geminal-silanol-terminated α-quartz SiO2(0001) (9.7 OH nm⁻²), etch step (*O)2Si(OH)2 + H2O(g) → (*O)Si(OH)3 + *OH (H2O breaking the Si-O back bond, with a neighbouring group of the surface as the proton's relay), 1.44 nm² cell | r2SCAN+rVV10 | length of the new Si-O bond in the product: 1.65 Å | length of the new O-H bond in the product (shorter of two): 0.97 Å | length of the new O-H bond in the product (longer of two): 0.98 Å
Si(111) surface with each topmost Si atom bonded to one H atom, etch step (*Si)Si(OH)3 → *Si(OH) + Si(OH)2(g) (Si(OH)2 leaving), 1.15 nm² cell | r2SCAN+rVV10 | length of the new Si-O bond in the product: 1.66 Å